DFT results

## ordered MgH2Mo0.5W0.5O5 [P1]
DFT (PBEsol) results
mean separation ⟨d⟩ between tungsten and its 4 closest neighbors: 1.790 Å